[r2SCAN+rVV10] 2,3-dimethyl-1,3-butadiene adsorbed on hydroxylated α-Al2O3(0001), with 15.3 bridging OH per nm², adsorbed without dissociation, 0.73/nm²: total Bader charge summed over the adsorbate atoms, net of nuclear charge = 0.03 e, ΔE_vac on adsorption = -0.04 eV
[rev-vdW-DF2] Mo(CO)6 on H-precovered Mo(110) (11.4 H/nm²), periodic surface cell of 1.75 square nanometres: q_Bader(ads) = -2.80 e, adsorption-induced work function change = 0.29 eV, top harmonic vibrational frequency of the adsorbed species = 2025 cm-1
[rev-vdW-DF2] cyclo[CH(O)CH2CH2CHCHCH]* on Ru(10-15): q_Bader(ads) = -0.81 e, ΔΦ upon adsorption (1 adsorbate per 1.35 nm²) = -0.60 eV, top harmonic vibrational frequency of the adsorbed species = 3058 cm-1
[rev-vdW-DF2] CH2CHCH adsorbed on the Ir(211) surface: q_Bader(ads) = -0.27 e, ΔΦ upon adsorption (1 adsorbate per 1.09 nm²) = -0.42 eV, top harmonic vibrational frequency of the adsorbed species = 3021 cm-1
[r2SCAN+rVV10] SOCl2 adsorbed on α-quartz SiO2(0001) with 9.7 geminal silanols per nm², coverage 0.70 per nm², intact: total Bader charge summed over the adsorbate atoms, net of nuclear charge = -0.01 e, ΔE_vac on adsorption = -0.11 eV
[rev-vdW-DF2] Co/Si-terminated CoSi(100) with adsorbed SiH3SiH2SiH2 (remark: an adsorbate has partly split; some starts fell apart, so it may be short-lived): q_Bader(ads) = 0.10 e, ΔΦ upon adsorption (1 adsorbate per 1.17 nm²) = -0.20 eV, top harmonic vibrational frequency of the adsorbed species = 2132 cm-1
[rev-vdW-DF2] atomic Cl adsorbed on Rh(111) precovered with 7.0 Cl per nm², 1.01 nm² cell: q_Bader(ads) = -0.35 e, adsorption-induced work function change = 0.20 eV, top harmonic vibrational frequency of the adsorbed species = 249 cm-1
[rev-vdW-DF2] Ni(CH3N(CH3)CH2CHN(CH3)CH3) adsorbed on Ni/Si-terminated NiSi(010) (axes b < a < c): q_Bader(ads) = -0.51 e, ΔΦ upon adsorption (1 adsorbate per 1.16 nm²) = -1.31 eV, top harmonic vibrational frequency of the adsorbed species = 3048 cm-1
[rev-vdW-DF2] SiFI2 adsorbed on the Si-terminated (10-11) surface of hexagonal MoSi2 (remark: an adsorbate has partly split): q_Bader(ads) = -0.39 e, ΔΦ upon adsorption (1 adsorbate per 1.07 nm²) = 0.17 eV, top harmonic vibrational frequency of the adsorbed species = 746 cm-1
[r2SCAN+rVV10] MeOH adsorbed on Si(100)-(2×1), with one F on each dimer atom, adsorbed without dissociation, 0.85/nm²: total Bader charge summed over the adsorbate atoms, net of nuclear charge = 0.04 e, ΔE_vac on adsorption = -0.72 eV
[r2SCAN+rVV10] C2H6 on the Ge(100)-(2×1):Cl surface, one Cl on every dimer atom, adsorbed without dissociation, 0.78/nm²: total Bader charge summed over the adsorbate atoms, net of nuclear charge = 0.00 e, ΔE_vac on adsorption = -0.02 eV
[rev-vdW-DF2] SiFI2* on Si-terminated C54-TiSi2(111): q_Bader(ads) = -0.46 e, ΔΦ upon adsorption (1 adsorbate per 1.36 nm²) = 0.45 eV, top harmonic vibrational frequency of the adsorbed species = 772 cm-1
[rev-vdW-DF2] N/Ti-terminated TiN(100) with adsorbed Ti(NH2)Br: q_Bader(ads) = -0.07 e, ΔΦ upon adsorption (1 adsorbate per 1.07 nm²) = 0.28 eV, top harmonic vibrational frequency of the adsorbed species = 3438 cm-1
[r2SCAN+rVV10] N2O adsorbed on a bare RuAl(110) slab, adsorbed without dissociation, 1.00/nm² (remark: at best metastable, as a reacted form is lower in r2SCAN+rVV10): total Bader charge summed over the adsorbate atoms, net of nuclear charge = -0.82 e, work function change upon adsorption = 0.50 eV
[rev-vdW-DF2] NH adsorbed on Cu(111): q_Bader(ads) = -0.73 e, ΔΦ upon adsorption (1 adsorbate per 0.9 nm²) = -0.23 eV, top harmonic vibrational frequency of the adsorbed species = 3393 cm-1
[r2SCAN+rVV10] NiCp2 adsorbed on hydroxylated anatase TiO2(001), with 4.7 terminal OH per nm², adsorbed without dissociation, 0.78/nm² (remark: the gap nearly closes, so it's sensitive to the cell and method; the real surface's reconstruction is left out): total Bader charge summed over the adsorbate atoms, net of nuclear charge = 0.22 e, ΔE_vac on adsorption = -0.90 eV, modulus of the adsorbate's Hirshfeld-projected spin magnetic moment = 1.75 μB
[r2SCAN+rVV10] HCOOH adsorbed on a β-Si3N4(0001) surface terminated with 6.0 OH nm⁻² and 6.0 NH nm⁻², adsorbed without dissociation, 0.67/nm² (remark: the surface is metastable, as it has a lower form): total Bader charge summed over the adsorbate atoms, net of nuclear charge = -0.01 e, ΔE_vac on adsorption = -0.29 eV
[r2SCAN+rVV10] TiCl4 on pristine hexagonal wurtzite ZnO(10-10), adsorbed without dissociation, 0.75/nm² (remark: at best metastable, as a reacted form is lower in r2SCAN+rVV10): total Bader charge summed over the adsorbate atoms, net of nuclear charge = -0.26 e, ΔE_vac on adsorption = 0.54 eV
[rev-vdW-DF2] CH3 adsorbed on Al/Ni-terminated NiAl(110) precovered with 8.5 CO per nm², 0.94 nm² cell: q_Bader(ads) = -0.64 e, adsorption-induced work function change = 0.01 eV, top harmonic vibrational frequency of the adsorbed species = 3078 cm-1